When Cu₄Ga₂O₇ [No. 194] is calculated with DFT-r2SCAN, the electronic DOS in a window of about ±0.4 eV centered on the Fermi energy is 0.505 states/eV per atom, the spin polarization near the Fermi level is -77.20 % and the maximum atom-resolved spin moment is 0.633 Bohr magnetons.
We ran optB88-vdW on ReMoO₆ [No. 90] and found that its electronic DOS in a window of about ±0.4 eV centered on the Fermi energy is 0.164 states/eV per atom.
When PbSn2 [P2] is calculated with DFT-PBE (remark: doubtful), the electronic DOS in a window of about ±0.4 eV centered on the Fermi energy is 0.474 states/eV per atom.
When TaNbCN [No. 156] (fixed TaMoCN cell) is calculated with DFT-r2SCAN, the electronic DOS in a window of about ±0.4 eV centered on the Fermi energy is 0.443 states/eV per atom.
When Ta₂TiCo₉ [No. 164] (uniaxially strained by +1.2% along [0001]) is calculated with vdW-DF-cx, the electronic DOS in a window of about ±0.4 eV centered on the Fermi energy is 1.238 states/eV per atom.
When In₄Ga₂As₃Sb₃ [No. 38] (+6.75% [100]/[010] shear strain) is calculated with DFT-PBEsol, the electronic DOS in a window of about ±0.4 eV centered on the Fermi energy is 0.333 states/eV per atom, the elastic strain energy is 11.18 meV per atom and the shear stress component is 2.194 GPa.
When ScNbFe₄ [No. 187] is calculated with DFT-PBE, the electronic DOS in a window of about ±0.4 eV centered on the Fermi energy is 1.027 states/eV per atom, the spin polarization near the Fermi level is -3.64 % and the maximum atom-resolved spin moment is 1.781 Bohr magnetons.
We ran DFT-PBEsol on CdMnSe2 [R-3m] (+1.2% biaxial strain in the (0001) plane) and found that its electronic DOS in a window of about ±0.4 eV centered on the Fermi energy is 0.178 states/eV per atom, its maximum atom-resolved spin moment is 4.206 Bohr magnetons, its elastic strain energy is 1.624 meV per atom and its direction-averaged in-plane stress σ_ip (positive for tension) is 1.182 GPa.
We ran r2SCAN+rVV10 on ZrV3O8 [C2/m] (-3% uniaxial strain along [010]) and found that its electronic DOS in a window of about ±0.4 eV centered on the Fermi energy is 0.394 states/eV per atom, its spin polarization near the Fermi level is 99.22 % and its maximum atom-resolved spin moment is 1.072 Bohr magnetons.
We ran DFT-r2SCAN on La₅AgPb₃ [No. 193] (+2.4% (101̄0) biaxial strain, out-of-plane dimension fixed) (remark: doubtful) and found that its electronic DOS in a window of about ±0.4 eV centered on the Fermi energy is 0.861 states/eV per atom.
We ran optB88-vdW on TiMo₂ReS₈ [No. 44] and found that its electronic DOS in a window of about ±0.4 eV centered on the Fermi energy is 0.180 states/eV per atom.
When Ta2WMoS8 [Cm] (+1.6% biaxial strain in the (001) plane) is calculated with PBE+D3(BJ), the electronic DOS in a window of about ±0.4 eV centered on the Fermi energy is 0.411 states/eV per atom, the elastic strain energy is 3.671 meV per atom and the direction-averaged in-plane stress σ_ip (positive for tension) is 1.992 GPa.
When Sn₄O₇Te [No. 25] is calculated with DFT-PBE, the electronic DOS in a window of about ±0.4 eV centered on the Fermi energy is 0.140 states/eV per atom.
When TiRu₂IrO₈ [No. 10] (uniaxially strained by +1.6% along [100]) is calculated with DFT-PBEsol, the electronic DOS in a window of about ±0.4 eV centered on the Fermi energy is 0.598 states/eV per atom.
We ran LDA (VWN) on Mg₁₀TlIn [No. 5] and found that its electronic DOS in a window of about ±0.4 eV centered on the Fermi energy is 0.400 states/eV per atom.
We ran r2SCAN+rVV10 on WSn₃STe₇ [No. 6] and found that its electronic DOS in a window of about ±0.4 eV centered on the Fermi energy is 0.436 states/eV per atom.
We ran DFT-PBEsol on CrCoSn₂ [No. 10] and found that its electronic DOS in a window of about ±0.4 eV centered on the Fermi energy is 0.839 states/eV per atom, its spin polarization near the Fermi level is -5.13 % and its maximum atom-resolved spin moment is 2.538 Bohr magnetons.
We ran DFT-r2SCAN on ordered W₀.₂₅Mo₀.₇₅S₀.₂₅Te₁.₇₅ [No. 6] and found that its electronic DOS in a window of about ±0.4 eV centered on the Fermi energy is 0.278 states/eV per atom.
We ran DFT-PBEsol on Th2InH4 [I4/mcm] and found that its electronic DOS in a window of about ±0.4 eV centered on the Fermi energy is 0.285 states/eV per atom, its Voigt–Reuss–Hill shear modulus is 66.26 GPa, its isotropic Young's modulus in the Voigt–Reuss–Hill (VRH) scheme is 164.0 GPa, its elastic constant C11 is 186.1 GPa, its elastic constant C12 is 64.35 GPa and its elastic constant C13 is 55.41 GPa.
When Ru6Rh7Co [P3m1] (-2% biaxial strain in the (0001) plane) is calculated with DFT-PBE, the electronic DOS in a window of about ±0.4 eV centered on the Fermi energy is 1.176 states/eV per atom, the spin polarization near the Fermi level is -0.66 %, the maximum atom-resolved spin moment is 1.500 Bohr magnetons, the elastic strain energy is 21.43 meV per atom and the direction-averaged in-plane stress σ_ip (positive for tension) is -12.62 GPa.
When HfV3Si8 [Amm2] (+1.5% uniaxial strain along [001]) is calculated with DFT-PBE, the electronic DOS in a window of about ±0.4 eV centered on the Fermi energy is 0.537 states/eV per atom.
We ran DFT-PBE on Hf₅As₅O₂ [No. 12] and found that its electronic DOS in a window of about ±0.4 eV centered on the Fermi energy is 0.390 states/eV per atom.
When ordered PtS₀.₅Se₁.₅ [No. 11] (-1.5% strain along the [001] axis, no transverse cell relaxation) is calculated with PBE+D3(BJ), the electronic DOS in a window of about ±0.4 eV centered on the Fermi energy is 0.222 states/eV per atom, the elastic strain energy is 2.749 meV per atom and the σ_uniaxial (tensile > 0) is -3.020 GPa.
When RuCo₃PtSi₁₀ [No. 8] (P = 12 GPa) is calculated with rev-vdW-DF2, the electronic DOS in a window of about ±0.4 eV centered on the Fermi energy is 0.236 states/eV per atom.
When Zr₅CuPb₃ [No. 193] (ε_biax = +1% in the (101̄0) plane) is calculated with DFT-r2SCAN, the electronic DOS in a window of about ±0.4 eV centered on the Fermi energy is 0.733 states/eV per atom, the elastic strain energy is 2.919 meV per atom and the direction-averaged in-plane stress σ_ip (positive for tension) is 2.078 GPa.
We ran DFT (LDA) on CuFeSeTe [No. 25] (ε_biax = +1.6% in the (001) plane) and found that its electronic DOS in a window of about ±0.4 eV centered on the Fermi energy is 0.395 states/eV per atom and its maximum atom-resolved spin moment is 2.885 Bohr magnetons.
When MnZnPI [No. 8] (ε_biax = +1.5% in the (010) plane) is calculated with DFT-PBE, the electronic DOS in a window of about ±0.4 eV centered on the Fermi energy is 0.175 states/eV per atom, the maximum atom-resolved spin moment is 3.928 Bohr magnetons, the elastic strain energy is 1.525 meV per atom and the direction-averaged in-plane stress σ_ip (positive for tension) is 0.675 GPa.
When Sn₃PbGe₄Si₄ [No. 8] (uniaxially strained by -1% along [010]) is calculated with DFT-PBEsol, the electronic DOS in a window of about ±0.4 eV centered on the Fermi energy is 0.071 states/eV per atom, the elastic strain energy is 0.823 meV per atom and the σ_uniaxial (tensile > 0) is -0.970 GPa.
When ordered Sn₀.₇₅Si₀.₇₅Ge₀.₅C [No. 156] (P = 5 GPa) is calculated with DFT (LDA), the electronic DOS in a window of about ±0.4 eV centered on the Fermi energy is 0.143 states/eV per atom.
When Co₆ZrSiGe₅ [No. 183] (P = 5 GPa) is calculated with DFT-PBE, the electronic DOS in a window of about ±0.4 eV centered on the Fermi energy is 0.703 states/eV per atom.
When CdSi₄ [No. 69] is calculated with r2SCAN+SOC, the electronic DOS in a window of about ±0.4 eV centered on the Fermi energy is 0.295 states/eV per atom.
We ran DFT-PBEsol on Nb₇CrN₈ [No. 164] (fixed Mo₇CrN₈ cell) and found that its electronic DOS in a window of about ±0.4 eV centered on the Fermi energy is 0.363 states/eV per atom.